Simulation summary

V2Si2O7 (P-1) was studied in Boltzmann equation in r2SCAN+U, where its κ_C/(κ_P + κ_C) at T = 300 K (r2SCAN+U phonon BTE) equals 5.68 % and its mean relative phonon linewidth at 300 K (r2SCAN+U) equals 2.2 %.